We ran MACE-MPA-0 (machine-learned potential) on trigonal GaAl₂P₃ [P3m1, No. 156] and found that its lowest optical phonon frequency at Γ (imaginary shown as negative) is 82.70 cm^-1.

When hexagonal SrPtAs [P6₃/mmc, No. 194] (uniaxially strained by -3.6% along [11̄00]) is calculated with GGA-PBE, the lowest optical phonon frequency at Γ (imaginary shown as negative) is 45.53 cm^-1.

When BaCaO2 [P-6m2] is calculated with MACE-MPA-0 (machine-learned potential), the lowest optical phonon frequency at Γ (imaginary shown as negative) is 102.3 cm^-1.

We ran CHGNet 0.3.0 (machine-learned potential) on tetragonal Ga₃NAs₂ [I4̄m2, No. 119] and found that its lowest optical phonon frequency at Γ (imaginary shown as negative) is 41.23 cm^-1.